r2SCAN+U run on WCu₇Sr₁₆O₂₈ (space group P1) finished: D_calc = 5.51 g cm⁻³, energy relative to the most stable decomposition products = 52 meV per atom